DFT results

With GGA-PBEsol, we obtain for the (001) surface of BaSi (Cmcm) (8.2 Å film) a mean distance to the nearest neighbour of 2.859 Å, a distance between the film's outermost nuclei of 6.682 Å and a shortest distance between two atoms of 2.369 Å.